DFT results

* HBr-modified Si(100) (1.7 HBr nm⁻² added to the bare p(2×2) buckled-dimer surface), recoil ejection of SiBr from the surface, single trajectory, recoil energy 18.89 eV, whole SiBr group kicked along the outward surface normal, 3 Si–Si bonds to the surface, group's Si atom 2.08 Å below the topmost atom, 1.18 nm² cell, 0 K: r2SCAN molecular dynamics atomic-sphere magnetic moment of the SiBr group at t = 9.06 fs 0.00 μ_B, atomic-sphere magnetic moment of the SiBr group at t = 18.48 fs 0.00 μ_B, atomic-sphere magnetic moment of the SiBr group at t = 28.14 fs 0.00 μ_B, atomic-sphere magnetic moment of the SiBr group at t = 38.13 fs 0.00 μ_B, atomic-sphere magnetic moment of the SiBr group at t = 50.23 fs 0.00 μ_B, atomic-sphere magnetic moment of the SiBr group at t = 61.07 fs 0.00 μ_B